- Al5 Ni2 (space group P6_3/mmc, no. 194), substitutional Ag impurity at the Ni site (Ag(Ni)) (9-fold site), substitution level 1/8: SCAN electronic density of states near the Fermi level (within about 0.4 eV) 0.328 states/eV per atom